Simulation summary

formula & system & functional & remark & out-of-plane d$_{33}$,f of a substrate-clamped film [pm/V] \\
\hline
Ce-substituted Pca2₁ Hf$_{0.5}$Zr$_{0.5}$O$_2$, 6.25% of cation sites & (111) film at +1% biaxial strain, one quasi-random Hf15Zr15Ce2O64 cell, single domain, axis 1 the long one and 3 along the polarization as counted from fluorite & r²SCAN & not checked against measurements & -2.49 \\
polar Pca2₁ ZrO$_2$ containing Ca on 3.12% of cation sites together with compensating O-site vacancies on 1.56% of O sites & (111) film at -2% biaxial strain, one quasi-random Zr31CaO63 cell, single domain, axis 1 the long one and 3 along the polarization as counted from fluorite & r²SCAN & not checked against measurements & -4.68 \\
polar Pca2₁ HfO$_2$ containing Al on 6.25% of cation sites together with compensating O-site vacancies on 1.56% of O sites & (111) film at -2% biaxial strain, one quasi-random Hf30Al2O63 cell, single domain, axis 1 the long one and 3 along the polarization as counted from fluorite & r²SCAN+rVV10 & not checked against measurements; the polar phase is strongly distorted & -4.03 \\
polar orthorhombic HfO$_2$ (S.G. 29, Pca21), 1.56% O site vacancies, uncompensated & (001) film at +2% biaxial strain, Hf32O63 cell, single domain, axis 1 the long one and 3 along the polarization as counted from fluorite & LDA & not checked against measurements & -6.21 \\
(Mg, Zr)-codoped w-AlN with Mg on 8.33% and Zr on 8.33% of cation sites & (0001) film at +3% biaxial strain, one quasi-random Al40Mg4Zr4N48 cell, single domain & PBEsol & the same calculation in r2SCAN+rVV10 missed its lab check & 15.81 \\
Pca2₁ ZrO$_2$ with Y on 6.25% and Ta on 6.25% of the cation sites & (001) film at -2% biaxial strain, one quasi-random Zr28Y2Ta2O64 cell, single domain, axis 1 the long one and 3 along the polarization as counted from fluorite & LDA & not checked against measurements & -3.08 \\
(Zn, Hf)-codoped w-GaN with Zn on 16.7% and Hf on 16.7% of cation sites & (0001) film at 0% biaxial strain, one quasi-random Ga32Zn8Hf8N48 cell, single domain & r²SCAN+rVV10 & this method missed its lab check & 5.88 \\
polar orthorhombic (Pca21) ZrO2 & (111) film at -1% biaxial strain, single domain, axis 1 the long one and 3 along the polarization as counted from fluorite & r²SCAN+rVV10 & not checked against measurements & -2.88 \\
(Ca, Hf)-codoped w-AlN with Ca on 8.33% and Hf on 8.33% of cation sites & (0001) film at -2% biaxial strain, one quasi-random Al40Ca4Hf4N48 cell, single domain & LDA & the same calculation in r2SCAN+rVV10 missed its lab check & 4.29 \\
w-AlN:B with B at 4.17% of cation sites & (0001) film at +3% biaxial strain, one quasi-random Al46B2N48 cell, single domain & PBEsol & the same calculation in r2SCAN+rVV10 missed its lab check & 8.29 \\
wurtzite AlN with Si on 6.25% of the cation sites and compensating vacancies on 2.08% of the cation sites & (0001) film at +2% biaxial strain, one quasi-random Al44Si3N48 cell, single domain & r²SCAN+rVV10 & this method missed its lab check & 6.05 \\
w-AlN:Sc with Sc at 50% of cation sites & (0001) film at +2% biaxial strain, one quasi-random Al24Sc24N48 cell, single domain & r²SCAN & not checked against measurements & 41.43 \\
polar Pca2₁ ZrO$_2$ containing Ga on 6.25% of cation sites together with compensating O-site vacancies on 1.56% of O sites & (001) film at -3% biaxial strain, one quasi-random Zr30Ga2O63 cell, single domain, axis 1 the long one and 3 along the polarization as counted from fluorite & PBEsol & not checked against measurements; functionals disagree widely & 0.08 \\
polar Pca2₁ HfO$_2$ containing Ca on 3.12% of cation sites together with compensating O-site vacancies on 1.56% of O sites & (001) film at +2% biaxial strain, one quasi-random Hf31CaO63 cell, single domain, axis 1 the long one and 3 along the polarization as counted from fluorite & PBEsol & not checked against measurements & -5.57 \\
w-AlN:La with La at 16.7% of cation sites & (0001) film at 0% biaxial strain, one quasi-random Al40La8N48 cell, single domain & r²SCAN & the same calculation in r2SCAN+rVV10 missed its lab check & 3.62 \\
polar Pca2₁ HfO$_2$ containing Y on 6.25% of cation sites together with compensating O-site vacancies on 1.56% of O sites & (111) film at +1% biaxial strain, one quasi-random Hf30Y2O63 cell, single domain, axis 1 the long one and 3 along the polarization as counted from fluorite & LDA & not checked against measurements & -0.61 \\
polar Pca2₁ ZrO$_2$ containing Gd on 6.25% of cation sites together with compensating O-site vacancies on 1.56% of O sites & (001) film at -1% biaxial strain, one quasi-random Zr30Gd2O63 cell, single domain, axis 1 the long one and 3 along the polarization as counted from fluorite & LDA & not checked against measurements; functionals disagree widely & 2.01 \\
w-GaN:B with B at 16.7% of cation sites & (0001) film at -2% biaxial strain, one quasi-random Ga40B8N48 cell, single domain & r²SCAN+rVV10 & this method missed its lab check & -0.29 \\
polar Pca2₁ Hf$_{0.5}$Zr$_{0.5}$O$_2$ containing Be on 3.12% of cation sites together with compensating O-site vacancies on 1.56% of O sites & (001) film at 0% biaxial strain, one quasi-random Zr16Hf15BeO63 cell, single domain, axis 1 the long one and 3 along the polarization as counted from fluorite & PBEsol & not checked against measurements & -3.67 \\
w-Al$_{0.67}$Sc$_{0.33}$N:B with B at 8.33% of cation sites & (0001) film at -3% biaxial strain, one quasi-random Al28Sc16B4N48 cell, single domain & r²SCAN & the same calculation in r2SCAN+rVV10 missed its lab check & 5.91 \\
polar orthorhombic Hf$_{0.5}$Zr$_{0.5}$O$_2$ (S.G. 29, Pca21), 3.12% O site vacancies, uncompensated & (001) film at +2% biaxial strain, one quasi-random Hf16Zr16O62 cell, single domain, axis 1 the long one and 3 along the polarization as counted from fluorite & r²SCAN & not checked against measurements & -7.27 \\
(Zn, Ti)-codoped w-AlN with Zn on 8.33% and Ti on 8.33% of cation sites & (0001) film at -1% biaxial strain, one quasi-random Al40Zn4Ti4N48 cell, single domain & r²SCAN & the same calculation in r2SCAN+rVV10 missed its lab check & 4.04 \\
polar Pca2₁ Hf$_{0.5}$Zr$_{0.5}$O$_2$ containing La on 6.25% of cation sites together with compensating O-site vacancies on 1.56% of O sites & (111) film at -1% biaxial strain, one quasi-random Hf15Zr15La2O63 cell, single domain, axis 1 the long one and 3 along the polarization as counted from fluorite & PBEsol & not checked against measurements & -4.40 \\
polar orthorhombic (Pca21) ZrO2 with Si on 6.25% of the cation sites & (001) film at -3% biaxial strain, one quasi-random Zr30Si2O64 cell, single domain, axis 1 the long one and 3 along the polarization as counted from fluorite & PBEsol & not checked against measurements; functionals disagree widely & 0.25 \\
polar Pca2₁ Hf$_{0.5}$Zr$_{0.5}$O$_2$ containing Al on 6.25% of cation sites together with compensating O-site vacancies on 1.56% of O sites & (001) film at -2% biaxial strain, one quasi-random Hf15Zr15Al2O63 cell, single domain, axis 1 the long one and 3 along the polarization as counted from fluorite & PBEsol & not checked against measurements & -1.15 \\
wurtzite AlN with In on 8.33% of the cation sites & (0001) film at +1% biaxial strain, one quasi-random Al44In4N48 cell, single domain & LDA & the same calculation in r2SCAN+rVV10 missed its lab check & 5.21 \\
polar Pca2₁ ZrO$_2$ containing Y on 6.25% of cation sites together with compensating O-site vacancies on 1.56% of O sites & (001) film at +1% biaxial strain, one quasi-random Zr30Y2O63 cell, single domain, axis 1 the long one and 3 along the polarization as counted from fluorite & PBEsol & not checked against measurements & -4.90 \\
polar Pca2₁ ZrO$_2$ containing Er on 6.25% of cation sites together with compensating O-site vacancies on 1.56% of O sites & (111) film at +2% biaxial strain, one quasi-random Zr30Er2O63 cell, single domain, axis 1 the long one and 3 along the polarization as counted from fluorite & PBEsol & not checked against measurements & 1.75 \\
polar orthorhombic (Pca21) HfO2 with Al on 6.25% of the cation sites and Nb on 6.25% of the cation sites & (001) film at 0% biaxial strain, one quasi-random Hf28Al2Nb2O64 cell, single domain, axis 1 the long one and 3 along the polarization as counted from fluorite & r²SCAN & not checked against measurements & -3.81 \\
w-Al$_{0.75}$Sc$_{0.25}$N:La with La at 16.7% of cation sites & (0001) film at +3% biaxial strain, one quasi-random Al28Sc12La8N48 cell, single domain & PBEsol & the same calculation in r2SCAN+rVV10 missed its lab check & 19.89 \\
wurtzite AlN with Zn on 8.33% of the cation sites and Zr on 8.33% of the cation sites & (0001) film at +3% biaxial strain, one quasi-random Al40Zn4Zr4N48 cell, single domain & LDA & the same calculation in r2SCAN+rVV10 missed its lab check & 12.74 \\
w-ZnO:Mg with Mg at 50% of cation sites & (0001) film at +1% biaxial strain, one quasi-random Zn24Mg24O48 cell, single domain & LDA & the same calculation in r2SCAN+rVV10 missed its lab check & 11.14 \\